Calculated properties

missing O atom near the interface of a SiO2 film on Si(001), 0.0 Å into the Si from interface 1, total charge 0, reaction: among the atoms of Si-Si + HCl, a step that breaks Si-Si and Cl-H and forms Si-H, Si-H and Si-Cl; HISS (remark: one path at one site in one model; not checked against measurements); ΔEIS vs. neutral site + HCl(g) 0.89 eV; EFS − E(site⁰) − E(HCl, gas) 1.52 eV